First-principles data

When the reaction Si-C + NH3 → Si-NH2 + H-C of one molecule with one Si-C bond in bridged organosilica glass (SiCOH) with 25% CH$_{2}$ and 75% O bridges (simulated as Si$_{32}$C$_{16}$O$_{48}$H$_{32}$) (mean over 3 typical bonds) is calculated with PBE0-D3(BJ) on r2SCAN+rVV10 geometries (remark: the same calculation in r2SCAN+rVV10 missed its lab check on reaction energies; the glass is a bond-switching model), the reaction energy (from the free gas and the empty glass, negative if favourable) is 0.26 eV.
When the C$_{\mathrm{Si}}$–H$_{\mathrm{i}}$ complex in 4H-carborundum in P6$_{3}$mc, no. 186 (4H polytype, charge 0, Cs symmetry, local vibrational mode: the 2nd highest of 5, a bend or wag of H across its bond to C) is calculated with RPBE at r2SCAN's lattice, the harmonic wavenumber is 990 cm-1.
We ran r2SCAN+rVV10//rev-vdW-DF2 on adsorbed MoOI$_{2}$ on Mo(110) (remark: the same calculation in rev-vdW-DF2 missed its lab check; some starts fell apart, so it may be short-lived) and found that its adsorption energy (negative if bound) is -6.53 eV and its formation energy (against Mo(s), HI(g), H2O(g) and H2(g)) is -5.73 eV.
We ran HSE06 on r2SCAN geometries on an In atom (bonded to 6 O at 2.07 to 2.31 Å) in amorphous In-Ga-Zn oxide (In:Ga:Zn = 4:1:1) (defect-free, quenched sample 1) (remark: such values missed their lab check, which had only other elements; a learned potential made the glass) and found that its quadrupole coupling C_Q of ¹¹⁵In is -212 MHz.
When the reaction HfCl4 → HfCl3* + Cl* on Cu (110), bare (1.08 nm² cell, gas at 10 Pa) is calculated with transition-state theory on rev-vdW-DF2//r2SCAN+rVV10 (remark: this method missed its lab check on sticking probabilities; the saddle may be that of another motion), the Arrhenius activation energy of the reaction from the adsorbed state (250 °C) is 0.57 eV, the log10 of the rate constant of the reaction from the adsorbed state in s⁻¹ (250 °C) is 7.8, the log10 of the reverse rate constant in s⁻¹ (250 °C) is 10.7 and the log10 of the forward rate per site in s⁻¹, ignoring the reverse reaction (250 °C) is 4.1.
We ran PBE0-D3(BJ)//ωB97X-D3(BJ) on the H-loss channel forming CCl⁻ in DEA to gaseous CHCl (remark: not checked against measurements; a ground state's spin is unsure) and found that its thermochemical threshold energy at 0 K is 1.95 eV.
When atomically rough fcc Rh(100) (Rh adatoms on random lattice sites, θ = 0.5 ML) (mean of 2 samples, 116 Å² surface cell) is calculated with r2SCAN + Boltzmann transport (remark: this method missed its lab check), the diffuseness 1 - p of electron scattering (share of drift momentum lost, 0 if specular) is 0.871 and the added resistivity times thickness per surface of a thick film is 5.80 μΩ cm nm.
When an NbOI2-type monolayer of NbOI2 (at -2% biaxial strain, in a form with no polar shift, on the polar form's lattice) is calculated with LDA (remark: not checked against measurements; it has no polar well), the energy relative to the polar form is 0.0 meV per 8-atom cell.
When CH$_{3}$NH/NiSi(111) with mixed Ni/Si termination is calculated with RPBE//rev-vdW-DF2 (remark: the same calculation in rev-vdW-DF2 missed its lab check), the formation energy (against CH4(g), NH3(g) and H2(g)) is 0.43 eV.
We ran RPBE on Cu3Au-type TaIr$_{3}$ (remark: not checked against measurements) and found that its squared Drude plasma energy is 26.6 eV².
We ran rev-vdW-DF2 on the reaction Ru(cod)(CO)3* + O* → Ru(cod)(CO)2* + CO2* on Ru(0001) (cod: 1,5-cyclooctadiene) (remark: this method missed its lab check; a ligand is bound by another atom than usual; only an estimate, as no saddle converged) and found that its activation barrier from the separately adsorbed reactants is 1.92 eV.
We ran r2SCAN with spin–orbit coupling + Boltzmann transport with a constant mean free path on MgAu$_{2}$Ga in P6$_{3}$/mmc, no. 194 (r2SCAN structure) (remark: the same calculation in r2SCAN missed its lab check; so anisotropic that a polycrystal's value can lie far from the mean) and found that its apparent carrier density from the size of the mean Hall coefficient at 295 K is 1.94 ×10²² cm⁻³ and its Hall mobility at 295 K per nm of mean free path is 2.19 cm²/(V s).
We ran ωB97M-V//ωB97X-D3(BJ) on the gas-phase dissociative ionization e⁻ + SiCl(OMe)3 → Si(OMe)3 + Cl⁺ + 2 e⁻ (remark: not checked against measurements) and found that its thermochemical threshold energy at 0 K is 18.25 eV.
We ran DD-RSH-CAM on Fe$_{\mathrm{Al}}$ in zinc blende aluminium phosphide in F-43m, no. 216 (remark: less sure for a partly filled d or f shell; this method missed its lab check) and found that its transition level above valence band (0/-1) is 1.35 eV and its transition level below conduction band (0/-1) is 1.14 eV.
We ran LAK on r2SCAN geometries on an O atom (bonded to 3 In and 1 Zn; 3.55 Å from the defect) at interstitial H (charge -1; as a hydroxyl; nearest metals Zn at 2.2 Å, Zn at 2.4 Å, Zn at 2.4 Å, Ga at 2.6 Å and In at 2.9 Å) in amorphous In-Ga-Zn oxide (In:Ga:Zn = 1:1:4) (remark: such values missed their lab check; a learned potential made the glass; it may ionize in a larger cell; metals trap two of the electrons, and in HSE06 such forms are almost never as stable as charge +1) and found that its quadrupole coupling C_Q of ¹⁷O is 3.90 MHz.
We ran PBEsol on HSE06 geometries on a vacancy of Ga next to interstitial H in zinc-blende GaAs in F-43m (charge 0, spin 1, about Cs symmetry) (remark: the ground state is unsure; not a gapped ground state in this method) and found that its net spin on all the As atoms is 1.63 electrons, its net spin on all the Ga atoms is 0.34 electrons and its net spin on all the H atoms is 0.03 electrons.